HISS gives HfFeSi (space group P4/nmm) an electronic DOS in a window of about ±0.2 eV centered on the Fermi energy of 0.317 states/eV per atom, a polycrystalline shear modulus in the Voigt-Reuss-Hill approximation of 106.6 GPa, an E_VRH of 261.5 GPa, a C11 of 328.6 GPa, a C12 of 86.62 GPa and a C13 of 87.37 GPa.
r²SCAN-L gives Sc2Pd2Pb (space group P4/mbm) (-1.5% biaxial strain in the (110) plane) (remark: doubtful) an electronic DOS in a window of about ±0.2 eV centered on the Fermi energy of 0.460 states/eV per atom.